| Formula | Symmetry | Case | Theory | Remark | Surface energy [J m-2] |
|---|---|---|---|---|---|
| In2PAs | R-3m | (11-20) surface, 9.8 Å film | DFT (PBE) | doubtful: it includes the strain energy of another functional's geometry | 0.53 |